Relaxed structures from a DFT study of these cases:
- a Si vacancy with added 4 H near the interface of SiO2 on Si0.75Ge0.25(001) strained to Si
- a Si vacancy near the interface of SiO2 on Si0.75Ge0.25(001) strained to Si

They can include metastable forms and reference structures, such as a clean host or a free molecule. Learned potentials proposed many of the starting structures, and made any amorphous part.

A periodic cell (Ge20H10O69Si112, charge -2), relaxed in r2SCAN:
211
Lattice="10.8886 0 0 0 10.8886 0 0.5327 0.1803 30.2467" pbc="T T T"
O 2.822 8.227 0.123
O 8.339 2.733 0.219
Si 1.666 7.136 0.595
Si 3.939 9.345 0.632
Si 1.301 1.321 0.72
Si 4.409 4.139 0.654
Si 9.151 9.134 0.749
Si 7.264 1.598 0.765
Si 9.442 3.802 0.841
Si 7.465 7.419 0.764
Si 2.817 5.446 1.843
Si 5.585 8.24 1.937
Si 2.837 0.065 1.968
Si 8.326 5.551 1.954
Si 0.102 8.234 1.96
Si 5.696 2.797 2.053
Si 8.3 10.878 2.092
Si 0.052 2.639 2.174
Si 4.224 1.435 3.318
Si 1.513 4.098 3.311
Si 4.207 6.815 3.252
Si 1.478 9.58 3.338
Si 7.015 4.185 3.383
Si 9.707 6.834 3.36
Si 6.861 9.58 3.405
Si 9.613 1.316 3.516
Si 2.876 8.203 4.643
Si 2.885 2.787 4.692
Ge 0.143 5.439 4.749
Ge 5.535 5.47 4.728
Si 8.306 8.209 4.68
Ge 5.516 0.054 4.785
Si 8.317 2.804 4.757
Ge 0.126 10.848 4.83
Ge 1.535 1.421 6.139
Si 4.191 4.102 6.145
Ge 1.544 6.866 6.124
Ge 6.96 6.866 6.127
Si 4.16 9.523 6.132
Ge 6.938 1.47 6.16
Si 9.668 4.088 6.172
Si 9.609 9.49 6.166
Si 0.133 2.752 7.532
Si 5.537 2.79 7.544
Si 8.306 5.446 7.51
Si 2.872 5.458 7.526
Si 5.548 8.21 7.497
Si 10.999 8.184 7.513
Si 2.853 10.891 7.523
Si 8.289 10.912 7.492
Si 6.912 9.578 8.835
Si 4.187 1.405 8.868
Si 9.644 1.379 8.856
Si 1.526 4.075 8.881
Si 6.961 4.096 8.889
Si 4.225 6.838 8.882
Si 9.655 6.812 8.861
Si 1.482 9.531 8.874
Si 8.328 8.258 10.126
Si 8.29 2.707 10.232
Ge 10.991 5.397 10.246
Si 2.863 8.197 10.232
Si 2.89 2.755 10.273
Ge 5.557 5.43 10.281
Ge 5.514 10.91 10.257
Ge 11.011 10.914 10.265
Ge 6.809 7.102 11.513
Si 9.692 3.946 11.626
Ge 1.552 6.772 11.621
Si 9.611 9.529 11.598
Ge 1.546 1.396 11.707
Ge 6.896 1.406 11.698
Si 4.22 4.069 11.721
Si 4.11 9.597 11.665
H 7.895 6.337 12.671
Si 10.998 8.153 12.863
Si 5.461 8.308 13.015
Si 8.235 10.818 12.992
Si 11.051 2.731 13.078
Si 2.889 5.407 13.091
Si 2.836 10.889 13.148
Si 5.52 2.746 13.164
Si 8.588 5.044 13.301
H 10.119 7.266 13.659
Si 9.625 1.272 14.263
H 9.617 5.507 14.313
Si 1.431 9.361 14.322
Si 4.259 6.863 14.375
Si 6.834 9.565 14.432
Si 1.497 4.119 14.496
Si 4.164 1.411 14.567
Si 6.971 3.999 14.565
H 8.821 7.198 15.138
Si 10.897 10.688 15.566
Si 2.772 8.064 15.749
Si 8.435 2.599 15.778
Ge 5.787 5.696 15.813
Si 3.008 2.974 15.931
Ge 11.03 5.536 15.881
Si 8.106 8.248 15.883
Ge 5.57 10.943 15.943
O 1.084 0.779 16.329
Si 10.178 3.61 17.001
Si 4.257 4.551 17.084
Si 3.934 9.581 17.074
Si 9.435 9.682 17.089
Si 7.361 1.107 17.21
Si 1.861 6.411 17.221
Si 0.835 1.937 17.437
O 2.35 2.545 17.434
Ge 6.861 7.138 17.558
O 8.406 10.825 17.709
O 3.183 5.585 17.782
H 3.013 10.493 17.809
O 5.114 3.854 18.287
H 9.719 3.86 18.388
O 10.081 8.895 18.386
O 6.904 1.928 18.558
O 1.193 7.115 18.558
Si 5.271 8.531 18.627
O 0.394 1.156 18.799
Si 6.387 3.351 19.122
O 7.592 4.442 19.19
O 9.607 6.388 19.224
Si 10.686 7.613 19.178
Si 8.024 6.009 19.383
O 5.902 9.818 19.477
O 4.658 7.551 19.809
Si 10.95 1.212 20.363
O 5.856 3.121 20.624
O 9.353 1.154 20.713
O 11.032 8.118 20.688
O 0.672 2.587 20.933
O 4.657 0.794 21.037
O 7.736 6.336 20.976
Si 5.637 10.4 20.963
O 0.715 10.762 21.025
O 3.265 2.978 21.252
Si 4.53 7.689 21.41
Si 4.726 2.352 21.47
Si 10.936 9.417 21.634
O 7.047 10.882 21.569
O 1.587 4.966 21.654
Si 8.603 0.247 21.836
Si 1.788 3.344 21.806
O 3.011 7.302 21.812
O 4.932 9.211 21.828
O 9.359 9.706 21.904
O 5.501 6.676 22.211
Si 7.004 6.126 22.403
Si 2.313 6.07 22.586
O 6.992 4.567 22.875
O 5.212 2.54 23.011
O 0.79 9.133 23.038
O 8.735 0.989 23.263
O 1.545 2.829 23.318
O 3.472 5.244 23.362
O 7.679 6.985 23.607
O 1.312 6.652 23.711
Si 6.21 3.516 23.836
H 2.001 3.252 24.053
Si 0.649 8.038 24.209
O 9.996 7.747 24.497
Si 8.102 1.226 24.72
O 7.215 2.579 24.686
O 5.352 4.38 24.906
Si 3.932 5.136 24.896
Si 8.556 7.228 24.942
O 7.202 10.816 25.141
O 1.336 8.586 25.548
O 2.762 4.229 25.562
O 4.056 6.599 25.556
O 9.34 1.458 25.735
O 8.696 5.822 25.749
O 7.944 8.379 25.915
O 5.435 8.863 25.947
H 2.812 10.583 26.03
Si 6.884 9.584 26.156
O 0.763 2.724 26.39
Si 4.55 7.689 26.653
Si 2.136 9.444 26.661
Si 10.161 2.26 26.868
Si 2.039 3.597 26.862
O 9.351 3.629 27.204
Si 8.966 5.208 27.226
O 3.253 8.424 27.286
O 3.119 2.643 27.585
O 6.927 10.221 27.647
O 5.282 4.192 27.651
O 1.634 4.82 27.821
O 5.417 6.867 27.754
O 1.104 10.003 27.771
O 10.189 6.055 27.9
O 5.38 1.484 27.961
O 10.353 1.218 28.094
O 7.605 5.379 28.069
Si 4.574 2.854 28.26
Si 6.022 5.476 28.342
Si 6.158 0.272 28.727
Si 0.579 5.573 28.791
Si 11.036 10.807 28.806
O 9.931 9.787 29.407
O 1.38 6.782 29.497
O 5.1 10.235 29.526
H 7.704 7.363 29.576
O 7.229 0.979 29.694
O 4.434 3.149 29.841
O 10.907 4.496 29.84
O 5.758 5.401 29.938
H 2.35 2.457 29.983
O 0.988 0.395 30.088

A periodic cell (Ge20H10O69Si112, charge -1, net moment 1 μB), relaxed in r2SCAN:
211
Lattice="10.8886 0 0 0 10.8886 0 0.5327 0.1803 30.2467" pbc="T T T"
O 2.817 8.215 0.135
O 8.332 2.724 0.229
Si 4.404 4.132 0.64
Si 1.659 7.121 0.584
Si 3.936 9.337 0.621
Si 1.285 1.303 0.705
Si 7.454 7.404 0.747
Si 9.145 9.123 0.738
Si 7.255 1.585 0.754
Si 9.441 3.796 0.827
Si 2.813 5.436 1.838
Si 8.32 5.546 1.945
Si 5.582 8.227 1.931
Si 2.83 0.059 1.959
Si 5.689 2.787 2.045
Si 0.099 8.224 1.952
Si 8.296 10.87 2.085
Si 0.05 2.631 2.168
Si 4.206 6.799 3.248
Si 4.22 1.422 3.313
Si 1.505 4.091 3.309
Si 1.472 9.574 3.33
Si 7.006 4.177 3.378
Si 9.704 6.823 3.353
Si 6.855 9.572 3.397
Si 9.616 1.302 3.509
Si 2.873 8.195 4.64
Si 2.882 2.778 4.694
Ge 0.141 5.436 4.745
Ge 5.536 5.465 4.729
Si 8.303 8.202 4.684
Ge 5.515 0.046 4.78
Si 8.317 2.792 4.756
Ge 0.128 10.841 4.828
Ge 1.531 1.412 6.138
Si 4.191 4.097 6.143
Ge 1.538 6.859 6.117
Ge 6.957 6.857 6.125
Si 4.16 9.519 6.127
Ge 6.934 1.457 6.153
Si 9.669 4.083 6.165
Si 9.61 9.489 6.166
Si 0.137 2.751 7.534
Si 5.545 2.783 7.543
Si 8.309 5.446 7.51
Si 2.868 5.461 7.522
Si 5.555 8.209 7.5
Si 11.004 8.178 7.517
Si 2.854 10.89 7.524
Si 8.294 10.917 7.495
Si 6.914 9.583 8.84
Si 4.191 1.401 8.87
Si 9.648 1.381 8.866
Si 1.523 4.08 8.885
Si 6.963 4.094 8.891
Si 4.224 6.838 8.879
Si 9.661 6.804 8.867
Si 1.485 9.53 8.876
Si 8.331 8.257 10.134
Si 8.297 2.715 10.249
Si 2.87 8.201 10.239
Si 2.893 2.756 10.275
Ge 5.558 5.428 10.279
Ge 11.001 5.404 10.262
Ge 5.523 10.917 10.265
Ge 11.018 10.915 10.267
Ge 6.801 7.099 11.503
Si 9.695 3.964 11.647
Ge 1.56 6.78 11.629
Si 9.617 9.534 11.6
Ge 1.551 1.393 11.705
Ge 6.9 1.411 11.704
Si 4.223 4.071 11.723
Si 4.122 9.601 11.672
H 7.908 6.371 12.682
Si 11.008 8.161 12.87
Si 5.477 8.308 13.023
Si 8.24 10.827 12.996
Si 11.067 2.728 13.081
Si 2.896 5.415 13.094
Si 5.533 2.755 13.172
Si 2.843 10.9 13.155
Si 8.593 5.091 13.319
H 10.125 7.276 13.663
Si 9.63 1.28 14.269
H 9.633 5.546 14.341
Si 1.436 9.375 14.329
Si 4.267 6.867 14.382
Si 6.849 9.566 14.438
Si 1.515 4.113 14.497
Si 4.177 1.417 14.575
Si 6.979 4.02 14.572
H 8.851 7.214 15.161
Si 10.904 10.701 15.579
Si 2.779 8.076 15.747
Si 8.439 2.61 15.782
Ge 5.795 5.709 15.828
Si 3.02 2.975 15.945
Ge 11.04 5.522 15.872
Si 8.121 8.258 15.899
Ge 5.579 10.943 15.946
O 1.094 0.804 16.318
Si 10.182 3.612 17.011
Si 4.258 4.563 17.094
Si 3.939 9.589 17.078
Si 9.441 9.701 17.106
Si 7.36 1.119 17.213
Si 1.858 6.43 17.214
Si 0.842 1.943 17.449
O 2.357 2.554 17.443
Ge 6.867 7.152 17.568
O 8.411 10.846 17.714
O 3.174 5.597 17.77
H 3.014 10.509 17.796
O 5.11 3.878 18.302
H 9.719 3.882 18.391
O 10.081 8.911 18.397
O 6.895 1.945 18.549
O 1.186 7.13 18.544
Si 5.271 8.54 18.637
O 0.395 1.143 18.794
Si 6.386 3.364 19.13
O 7.595 4.452 19.184
O 9.608 6.399 19.22
Si 10.686 7.625 19.186
Si 8.028 6.016 19.391
O 5.9 9.829 19.476
O 4.66 7.554 19.808
Si 10.953 1.212 20.363
O 5.864 3.124 20.63
O 9.357 1.157 20.711
O 11.041 8.122 20.692
O 0.679 2.594 20.91
O 4.657 0.801 21.036
O 7.738 6.34 20.978
Si 5.637 10.408 20.966
O 0.721 10.766 21.028
O 3.269 2.989 21.237
Si 4.531 7.693 21.413
Si 4.725 2.359 21.471
O 1.588 4.972 21.643
Si 10.941 9.422 21.64
O 7.05 10.887 21.565
Si 8.605 0.25 21.834
Si 1.79 3.35 21.791
O 3.012 7.306 21.81
O 4.933 9.215 21.826
O 9.361 9.709 21.9
O 5.502 6.679 22.21
Si 7.004 6.127 22.406
Si 2.312 6.072 22.581
O 6.993 4.568 22.875
O 5.203 2.548 23.013
O 0.789 9.137 23.044
O 8.735 0.989 23.263
O 1.543 2.826 23.3
O 3.47 5.245 23.358
O 7.683 6.986 23.606
O 1.309 6.652 23.705
Si 6.208 3.519 23.837
H 2.007 3.238 24.036
Si 0.651 8.037 24.211
O 9.999 7.746 24.509
Si 8.094 1.222 24.716
O 7.21 2.577 24.685
O 5.354 4.388 24.907
Si 3.928 5.133 24.891
Si 8.557 7.226 24.942
O 7.193 10.812 25.135
O 1.344 8.58 25.549
O 2.763 4.213 25.554
O 4.04 6.593 25.563
O 9.326 1.447 25.741
O 8.691 5.817 25.749
O 7.94 8.374 25.916
O 5.429 8.855 25.942
H 2.806 10.588 26.046
Si 6.877 9.577 26.145
O 0.756 2.712 26.384
Si 4.543 7.684 26.651
Si 2.136 9.439 26.664
Si 2.032 3.586 26.849
Si 10.154 2.252 26.864
O 9.349 3.622 27.21
Si 8.958 5.2 27.222
O 3.254 8.424 27.297
O 3.106 2.635 27.587
O 6.921 10.213 27.64
O 5.271 4.184 27.653
O 1.625 4.812 27.808
O 5.413 6.862 27.754
O 1.097 9.987 27.779
O 10.175 6.049 27.908
O 5.37 1.478 27.962
O 10.349 1.212 28.097
O 7.599 5.366 28.073
Si 4.561 2.846 28.254
Si 6.015 5.47 28.334
Si 6.152 0.263 28.713
Si 0.574 5.562 28.777
Si 11.023 10.794 28.799
O 9.913 9.773 29.401
O 1.374 6.769 29.493
O 5.098 10.225 29.523
H 7.701 7.356 29.557
O 7.222 0.965 29.69
O 4.419 3.14 29.841
O 10.913 4.485 29.837
O 5.752 5.395 29.936
H 2.336 2.429 29.961
O 0.959 0.37 30.102

A periodic cell (Ge20H10O69Si112), relaxed in r2SCAN:
211
Lattice="10.8886 0 0 0 10.8886 0 0.5327 0.1803 30.2467" pbc="T T T"
O 2.81 8.197 0.125
O 8.326 2.708 0.222
Si 4.394 4.119 0.625
Si 1.649 7.105 0.567
Si 3.93 9.32 0.603
Si 1.274 1.283 0.693
Si 7.246 1.569 0.739
Si 7.446 7.379 0.731
Si 9.135 9.103 0.721
Si 9.438 3.78 0.81
Si 2.803 5.42 1.824
Si 2.823 0.041 1.943
Si 8.316 5.524 1.936
Si 0.092 8.207 1.936
Si 5.575 8.205 1.914
Si 5.681 2.773 2.03
Si 8.287 10.852 2.068
Si 0.043 2.615 2.156
Si 4.199 6.778 3.232
Si 4.213 1.405 3.294
Si 1.496 4.076 3.295
Si 9.699 6.805 3.338
Si 1.468 9.555 3.314
Si 6.999 4.153 3.371
Si 6.848 9.552 3.378
Si 9.61 1.279 3.492
Si 2.868 8.175 4.626
Si 2.875 2.761 4.677
Ge 0.134 5.418 4.73
Ge 5.531 5.448 4.714
Si 8.297 8.183 4.669
Si 8.309 2.758 4.753
Ge 0.124 10.821 4.811
Ge 5.505 10.914 4.758
Ge 1.523 1.397 6.117
Ge 6.927 1.411 6.146
Si 4.189 4.076 6.123
Si 9.66 4.066 6.147
Ge 1.532 6.836 6.099
Ge 6.95 6.84 6.108
Si 4.153 9.504 6.109
Si 9.609 9.468 6.15
Si 11.02 2.734 7.514
Si 5.542 2.756 7.52
Si 2.867 5.445 7.503
Si 8.299 5.43 7.493
Si 5.552 8.197 7.484
Si 11.002 8.155 7.502
Si 2.846 10.878 7.503
Si 8.29 10.873 7.499
Si 9.64 1.362 8.846
Si 4.185 1.381 8.852
Si 1.517 4.068 8.863
Si 6.94 4.084 8.87
Si 4.214 6.831 8.854
Si 9.651 6.79 8.852
Si 1.478 9.518 8.855
Si 6.916 9.534 8.863
Si 8.291 2.707 10.221
Ge 11.002 5.397 10.238
Si 2.874 8.201 10.218
Si 8.295 8.165 10.19
Ge 5.527 10.905 10.248
Ge 10.999 10.889 10.246
Si 2.883 2.743 10.253
Ge 5.558 5.445 10.258
Si 9.65 4.002 11.616
Ge 1.552 6.788 11.601
Si 9.593 9.513 11.584
Ge 1.537 1.373 11.665
Ge 6.894 1.413 11.683
Si 4.215 4.075 11.683
Ge 6.963 6.836 11.66
Si 4.166 9.562 11.661
Si 11.051 8.212 12.852
Si 11.028 2.716 13.028
Si 8.26 5.308 12.952
Si 5.547 8.231 12.988
Si 8.228 10.827 12.979
Si 5.533 2.78 13.148
Si 2.903 5.443 13.06
Si 2.88 10.918 13.124
H 9.191 6.081 13.793
H 10.257 7.384 13.78
Si 9.615 1.284 14.25
Si 1.455 9.444 14.294
Si 1.538 4.062 14.395
Si 4.266 6.883 14.376
Si 6.828 9.572 14.417
Si 6.977 4.114 14.488
Si 4.181 1.444 14.555
H 8.876 7.327 15.229
H 10.222 6.27 15.451
Si 10.899 10.724 15.57
Si 8.388 2.651 15.701
Si 2.791 8.143 15.707
Ge 5.789 5.733 15.827
Si 3.016 2.991 15.935
Si 8.082 8.338 15.943
Ge 5.562 10.955 15.919
Ge 0.314 5.268 16.013
O 1.094 0.83 16.305
Si 10.079 3.509 17.08
Si 4.238 4.601 17.085
Si 3.926 9.631 17.084
Si 9.416 9.775 17.124
Si 7.318 1.179 17.168
Si 1.874 6.554 17.204
O 2.316 2.609 17.428
Si 0.837 1.923 17.472
Ge 6.837 7.184 17.576
O 3.139 5.652 17.722
O 8.426 10.972 17.689
H 2.986 10.555 17.776
O 5.046 3.944 18.333
H 9.63 3.84 18.445
O 10.034 8.984 18.426
O 6.844 2.017 18.484
O 1.14 7.223 18.495
Si 5.241 8.565 18.644
O 0.425 1.105 18.806
Si 6.341 3.412 19.125
O 7.553 4.499 19.166
O 9.586 6.441 19.176
Si 10.646 7.685 19.189
Si 8.007 6.054 19.397
O 5.89 9.843 19.473
O 4.608 7.579 19.796
Si 10.965 1.201 20.379
O 5.854 3.128 20.624
O 9.366 1.145 20.703
O 11.027 8.137 20.695
O 0.682 2.599 20.887
O 4.658 0.803 21.04
O 7.755 6.358 20.986
Si 5.636 10.411 20.974
O 0.733 10.766 21.059
O 3.265 2.987 21.235
Si 4.512 7.696 21.41
Si 4.721 2.362 21.477
O 1.589 4.974 21.629
O 7.056 10.884 21.552
Si 10.943 9.425 21.671
Si 8.607 0.255 21.84
Si 1.786 3.353 21.786
O 2.997 7.31 21.816
O 4.936 9.212 21.825
O 9.366 9.716 21.925
O 5.492 6.663 22.165
Si 6.994 6.128 22.406
Si 2.308 6.066 22.584
O 6.991 4.568 22.865
O 5.207 2.551 23.013
O 0.797 9.118 23.063
O 8.724 1.014 23.254
O 1.525 2.825 23.288
O 3.47 5.237 23.348
O 7.642 6.993 23.613
O 1.304 6.63 23.712
Si 6.21 3.523 23.839
H 1.987 3.227 24.032
Si 0.637 8.009 24.223
O 9.979 7.716 24.474
Si 8.086 1.222 24.715
O 7.207 2.582 24.692
O 5.354 4.396 24.902
Si 3.92 5.126 24.886
Si 8.539 7.218 24.94
O 7.185 10.807 25.115
O 2.759 4.196 25.54
O 4.022 6.588 25.555
O 1.304 8.538 25.578
O 9.319 1.43 25.74
O 8.67 5.808 25.743
O 7.945 8.377 25.913
O 5.428 8.842 25.923
H 2.769 10.563 26.004
Si 6.871 9.572 26.13
O 0.746 2.7 26.371
Si 4.537 7.678 26.639
Si 2.12 9.422 26.658
Si 2.022 3.574 26.835
Si 10.147 2.24 26.859
O 9.34 3.61 27.201
Si 8.944 5.186 27.214
O 3.254 8.425 27.288
O 3.09 2.623 27.58
O 5.253 4.175 27.645
O 6.912 10.209 27.624
O 5.406 6.853 27.741
O 1.614 4.805 27.788
O 1.1 9.982 27.785
O 10.159 6.037 27.901
O 5.356 1.468 27.954
O 10.345 1.204 28.095
O 7.586 5.347 28.068
Si 4.546 2.835 28.244
Si 6.002 5.459 28.321
Si 6.141 0.253 28.698
Si 0.563 5.55 28.759
Si 11.011 10.781 28.793
O 9.9 9.754 29.387
O 1.363 6.756 29.48
H 7.695 7.331 29.542
O 5.093 10.21 29.511
O 7.212 0.951 29.679
O 4.406 3.126 29.833
O 10.911 4.47 29.825
H 2.324 2.4 29.94
O 5.738 5.386 29.926
O 0.931 0.349 30.112

A periodic cell (Ge20H10O69Si112, charge +1, net moment 1 μB), relaxed in r2SCAN:
211
Lattice="10.8886 0 0 0 10.8886 0 0.5327 0.1803 30.2467" pbc="T T T"
O 2.829 8.2 0.139
O 8.345 2.714 0.235
Si 4.411 4.121 0.626
Si 1.667 7.108 0.57
Si 3.948 9.324 0.609
Si 1.29 1.282 0.694
Si 7.265 1.572 0.742
Si 7.465 7.38 0.735
Si 9.153 9.105 0.725
Si 9.459 3.785 0.817
Si 2.822 5.423 1.827
Si 2.841 0.045 1.948
Si 8.336 5.53 1.943
Si 0.111 8.211 1.941
Si 5.596 8.207 1.917
Si 5.7 2.776 2.034
Si 8.308 10.855 2.071
Si 0.066 2.618 2.161
Si 4.219 6.781 3.233
Si 4.232 1.408 3.298
Si 1.518 4.078 3.298
Si 9.722 6.81 3.345
Si 1.486 9.559 3.318
Si 7.017 4.159 3.372
Si 6.869 9.555 3.379
Si 9.631 1.282 3.494
Si 2.89 8.18 4.625
Si 2.895 2.764 4.682
Si 8.332 2.767 4.748
Ge 0.161 5.42 4.734
Ge 5.548 5.452 4.715
Si 8.319 8.19 4.672
Ge 0.143 10.826 4.814
Ge 5.526 10.916 4.758
Ge 1.542 1.399 6.12
Ge 6.947 1.421 6.137
Si 4.21 4.081 6.128
Si 9.685 4.068 6.146
Ge 1.563 6.839 6.103
Ge 6.97 6.843 6.105
Si 4.173 9.507 6.11
Si 9.63 9.474 6.154
Si 0.151 2.738 7.519
Si 5.562 2.757 7.52
Si 2.892 5.445 7.517
Si 8.322 5.435 7.486
Si 0.142 8.159 7.498
Si 5.575 8.198 7.484
Si 2.867 10.88 7.503
Si 8.316 10.897 7.491
Si 9.677 6.788 8.841
Si 6.918 9.573 8.84
Si 4.199 1.389 8.852
Si 9.665 1.369 8.856
Si 1.53 4.072 8.872
Si 6.982 4.072 8.861
Si 4.245 6.838 8.871
Si 1.505 9.515 8.855
Si 8.363 8.24 10.134
Si 8.303 2.699 10.239
Ge 11.026 5.416 10.249
Si 2.892 8.2 10.231
Ge 11.031 10.889 10.242
Si 2.898 2.744 10.256
Ge 5.581 5.384 10.266
Ge 5.533 10.919 10.257
Ge 6.813 7.067 11.485
Si 9.7 3.979 11.614
Ge 1.571 6.795 11.619
Si 9.627 9.534 11.599
Ge 1.561 1.365 11.668
Ge 6.902 1.408 11.699
Si 4.22 4.06 11.709
Si 4.153 9.59 11.666
H 7.942 6.462 12.719
Si 11.034 8.18 12.872
Si 11.06 2.686 13.041
Si 5.511 8.289 13.045
Si 8.241 10.824 12.987
Si 2.912 5.435 13.068
Si 2.856 10.904 13.15
Si 5.527 2.753 13.164
Si 8.518 5.1 13.263
H 10.195 7.309 13.725
H 9.534 5.634 14.239
Si 9.615 1.279 14.265
Si 1.424 9.428 14.327
Si 1.549 4.057 14.401
Si 4.265 6.868 14.392
Si 6.893 9.547 14.448
Si 4.178 1.415 14.577
Si 6.922 4.063 14.575
H 9.036 7.273 15.362
Si 10.888 10.733 15.609
Si 8.388 2.62 15.742
Si 2.795 8.143 15.715
Ge 11.142 5.327 15.907
Ge 5.781 5.751 15.872
Ge 5.582 10.924 15.94
Si 3.024 2.982 15.971
Si 8.154 8.292 15.981
O 1.074 0.879 16.297
Si 10.081 3.567 17.056
Si 4.218 4.609 17.117
Si 3.93 9.62 17.1
Si 7.306 1.164 17.21
Si 1.832 6.569 17.178
Si 9.419 9.783 17.179
Si 0.826 1.955 17.486
O 2.323 2.603 17.456
Ge 6.855 7.189 17.607
O 3.077 5.64 17.704
O 8.4 10.953 17.738
H 2.986 10.567 17.753
H 9.63 3.935 18.409
O 5.031 3.981 18.371
O 6.804 2.028 18.49
O 1.109 7.219 18.478
O 10.029 8.994 18.476
Si 5.246 8.569 18.67
O 0.377 1.13 18.798
Si 6.323 3.422 19.156
O 7.549 4.493 19.183
O 9.579 6.441 19.2
Si 10.641 7.681 19.221
Si 8.006 6.044 19.433
O 5.882 9.855 19.485
O 4.627 7.565 19.807
Si 10.953 1.206 20.387
O 5.843 3.129 20.649
O 9.357 1.148 20.719
O 11.046 8.126 20.716
O 0.684 2.6 20.885
O 7.752 6.353 21.012
Si 5.634 10.411 20.998
O 0.732 10.763 21.038
O 4.657 0.802 21.061
O 3.26 2.982 21.259
Si 4.514 7.686 21.426
Si 4.714 2.358 21.509
O 1.581 4.973 21.642
O 7.059 10.873 21.568
Si 10.954 9.428 21.68
Si 1.777 3.353 21.802
O 2.996 7.3 21.811
O 4.933 9.204 21.832
Si 8.609 0.25 21.859
O 9.375 9.714 21.926
O 5.492 6.657 22.184
Si 6.991 6.122 22.436
Si 2.305 6.065 22.595
O 6.992 4.56 22.881
O 5.208 2.543 23.039
O 0.811 9.134 23.071
O 8.73 1.006 23.272
O 1.502 2.821 23.299
O 3.469 5.237 23.357
O 7.64 6.99 23.635
O 1.308 6.643 23.719
Si 6.213 3.518 23.862
H 1.96 3.218 24.048
Si 0.642 8.022 24.231
O 9.98 7.731 24.466
Si 8.093 1.219 24.735
O 7.213 2.579 24.711
O 5.356 4.397 24.916
Si 3.922 5.127 24.896
Si 8.552 7.222 24.953
O 7.193 10.804 25.131
O 2.762 4.194 25.547
O 4.025 6.588 25.564
O 1.303 8.546 25.59
O 9.326 1.429 25.758
O 8.697 5.811 25.752
O 7.957 8.374 25.931
O 5.438 8.84 25.934
H 2.781 10.565 26.005
Si 6.882 9.568 26.143
O 0.755 2.699 26.386
Si 4.543 7.679 26.647
Si 2.13 9.428 26.663
Si 2.032 3.573 26.845
Si 10.156 2.243 26.873
O 9.352 3.614 27.219
Si 8.959 5.19 27.223
O 3.261 8.429 27.296
O 3.104 2.624 27.591
O 6.925 10.205 27.639
O 5.267 4.177 27.655
O 1.63 4.806 27.8
O 5.41 6.856 27.753
O 1.119 9.993 27.796
O 10.172 6.04 27.918
O 5.374 1.472 27.962
O 10.354 1.211 28.115
O 7.598 5.358 28.073
Si 4.561 2.837 28.249
Si 6.015 5.464 28.325
Si 6.157 0.257 28.704
Si 0.58 5.553 28.766
Si 11.025 10.786 28.801
O 9.916 9.753 29.394
O 1.38 6.761 29.489
H 7.716 7.327 29.548
O 5.108 10.219 29.524
O 7.229 0.953 29.688
O 4.421 3.125 29.842
O 10.936 4.477 29.842
H 2.34 2.396 29.939
O 5.756 5.389 29.934
O 0.938 0.346 30.131
